DFT results

crystal  space group  system  functional  remark  result
Cd3HgF8  Pm  -  LDA  doubtful: it includes the strain energy of another functional's geometry  enthalpy of mixing ΔH_mix from the Pnma end members HgF₂ and CdF₂ 1.792 meV atom⁻¹
OsPdP  F4̄3m, #216  -  r2SCAN  -  calculated band gap 0.0 eV
TaRh  P4/mmm, #123  -  PET-OMAD-S (machine-learned potential)  -  atomic volume 15 Å3/atom
Ba₄AsBrCl₄  Cm, #8  -  r2SCAN  -  largest normal-mode wavenumber at the simulation cell's Brillouin-zone center 187.9 cm^-1; enthalpy of mixing ΔH_mix from the Immm end members Ba₄AsBr₅ and Ba₄AsCl₅ 2.824 meV atom⁻¹
zinc zirconate (ZnZrO₃)  Pnma, #62  -  evGW@r²SCAN  -  calculated band gap 5.1 eV
Sc₃BiSeTe₅  Cm, #8  biaxial ε_∥ = -1%, (100) plane  rVV10  -  lowest zone-center optical phonon frequency (negative if imaginary) 42.75 cm^-1
Zr3S2Se4  P3m1  -  LDA  doubtful: the gap is so narrow that the bands may be inverted  hole effective mass (harmonic mean over directions) 0.250 m0
ZnBi₂SnO₆  R3, #146  -  SevenNet-0 (machine-learned potential)  -  VRH shear modulus G 27.00 GPa; Young's modulus E in the Hill approximation 73.14 GPa; elastic stiffness c11 165.2 GPa; elastic stiffness c12 103.2 GPa; elastic stiffness c13 40.37 GPa; elastic stiffness c33 104.4 GPa
HfZrPt₄Ni₂  I4/mmm, #139  -  AM05  -  electronic DOS in a window of about ±0.4 eV centered on the Fermi energy 0.333 states/eV per atom; enthalpy of mixing ΔH_mix from the P4/mmm end members HfPt₂Ni and ZrPt₂Ni 1.108 meV atom⁻¹
Cd₄STe₃  C2/m, #12  -  PET-OMat-S (machine-learned potential)  -  lowest zone-center optical phonon frequency (negative if imaginary) -44.27 cm^-1
Al4Se3S3  Cm  -0.5% uniaxial strain along [001]  r²SCAN+D3(BJ)  -  lowest zone-center optical phonon frequency (negative if imaginary) 55.04 cm^-1
delafossite YCuO2  R-3m  +0.8% biaxial strain in the (0001) plane  PBEsol  doubtful  orientation-averaged phonon thermal conductivity at 300 K 16.66 W m⁻¹ K⁻¹; κ_ph ∥ c at 300 K 19.22 W m⁻¹ K⁻¹; Tr(κ_L)/3 at 300 K with zero isotopic mass variance 16.90 W m⁻¹ K⁻¹
silicon carbide (SiC)  P3m1, #156  biaxial ε_∥ = +3%, (112̄0) plane  WC  -  strain-induced change in total energy 30.95 meV atom⁻¹; average of the two in-plane principal stresses (tension taken as positive) 14.96 GPa
YLuCo4Ge4  Cmmm  -  PBEsol  -  electronic DOS in a window of about ±0.4 eV centered on the Fermi energy 0.678 states/eV per atom; VRH shear modulus G 77.42 GPa; Young's modulus E in the Hill approximation 197.3 GPa; largest normal-mode wavenumber at the simulation cell's Brillouin-zone center 324.8 cm^-1; enthalpy of mixing ΔH_mix from the I4/mmm end members YCo₂Ge₂ and LuCo₂Ge₂ 1.153 meV atom⁻¹; ν_H 0.274
Hf2CoN  Cmcm  -0.8% uniaxial strain along [010]  r2SCAN  -  atomic volume 14 Å3/atom
In₂AlGaS₄  C2, #5  -  WC  doubtful: it includes the strain energy of another functional's geometry  enthalpy of mixing ΔH_mix from the P1̄ end members InAlS₂ and InGaS₂ 1.753 meV atom⁻¹
In2Ga2AlAs5  Imm2  -  PET-OMAD-S (machine-learned potential)  -  lowest zone-center optical phonon frequency (negative if imaginary) 45.41 cm^-1
Ti₂Ag  I4/mmm, #139  uniaxial strain ∥ [001]: -1%  HSE12s  -  calculated band gap 0.0 eV
Ca₂MgSi₃  R3̄m, #166  -  r²SCAN+D3(BJ)-ATM  -  calculated band gap 0.0 eV
Sc₂H₂FBr₃  P3m1, #156  -  PET-MAD-S 1.6+D3(BJ) (machine-learned potential)  -  B_0 43 GPa
Sc₂GaN₃  P2₁/m, #11  -  HSE06  -  calculated E_g^dir 1.934 eV
NbRhCo₂  P4/mmm, #123  -  SevenNet-l3i5 (machine-learned potential)  -  formation energy -0.2 eV atom⁻¹
LaPt₃P  P4mm, #99  -  r2SCAN  -  ρ(300 K) 46 micro-ohm cm
Li₂Pb₂PSb  R3m, #160  -  HSE06  -  electronic DOS in a window of about ±0.2 eV centered on the Fermi energy 0.128 states/eV per atom
Ta₄Mo  R3̄m, #166  -  HSE06  -  electronic DOS in a window of about ±0.2 eV centered on the Fermi energy 0.835 states/eV per atom
TaMo2Pt  Ama2  -  OFR2  -  calculated band gap 0.0 eV
ScPt₂Si₂  C2/m, #12  -  MACE-MPA-0 (machine-learned potential)  -  atomic volume 17 Å3/atom
Sr₂CdCu  R3m, #160  -  LDA  -  calculated band gap 0.0 eV
TiSb₂Rh₉  P3̄m1, #164  -  r2SCAN  -  lowest zone-center optical phonon frequency (negative if imaginary) 80.01 cm^-1
SiC₂As₄  Pn3̄m, #224  -  MS0  -  atomic volume 71 Å3/atom
Fe₂SnPb  Imm2, #44  -  BEEF-vdW  -  formation energy 0.2 eV atom⁻¹
cesium hexafluoroaurate (CsAuF₆)  R3̄m, #166  biaxial ε_∥ = +0.5%, (0001) plane  HSE06  -  lattice parameter along the a axis 8.224 Å; lattice constant c 8.173 Å; ρ 4.619 g/cc; mean nearest-neighbour distance 2.062 Å; shortest center-to-vertex distance in the Au coordination polyhedron 1.895 Å; maximum distance from Au to its first-shell neighbors 1.895 Å